Computed values

r²SCAN run on O-site C with added H close to the a-SiO2/a-InGaZnO4 interface, 2.2 Å into the amorphous InGaZnO4 from interface 2 (remark: one site in one model; a metastable level in HSE06; the glass itself may hold the carrier; the passivant doesn't stay bonded at the defect; includes a wider rearrangement of the stack; an unsure charge correction; the same calculation in HSE06 missed its lab check) finished: defect level (+4/+3) above EV of a-InGaZnO4 = 0.67 eV